crystal & space group & case & method & result \\
\hline
EuPbTi$_2$O$_6$ & P4/mmm, #123 & - & MACE-MPA-0 (machine-learned potential) & average volume per atom 12.4 Å^3/atom \\
Pb$_2$TiNbO$_6$ & P4/mmm, #123 & pressure: 5 GPa & PET-OMAD-S (machine-learned potential) & average volume per atom 12.3 Å^3/atom \\
HfMoS$_4$ & P-6m2, #187 & - & optB88-vdW & formation energy from the elements -1.41 eV atom⁻¹ \\
Mg$_7$Ti & P-6m2, #187 & (0001) biaxial strain, ε = +0.75% & EAM (force field) & average volume per atom 21.9 Å^3/atom \\